Q: What does r²SCAN give for Ti3Cr3Si5 (titanium chromium silicide) (#12)?
A: The formation energy is -0.55 eV per atom.

Task: estimate the HSE result for Sr3Bi2O (strontium bismuth oxide) (#63).
Answer: theoretical band gap 0.00 eV

Q: What does r2SCAN+U give for BaLaFeNbO6 (#82)?
A: The hole mass (in the ab plane) is 4.8 m_e.

Task: estimate the r²SCAN result for CaAu2Al3 intermetallic (#12).
Answer: plasma frequency 4.57 eV, rms Fermi velocity 6.74 ×10⁵ m/s, resistivity times mean free path 17.3 ×10⁻¹⁶ Ω m², lowest plasma frequency 3.47 eV, highest plasma frequency 5.94 eV and resistivity times mean free path along best axis 11.0 ×10⁻¹⁶ Ω m²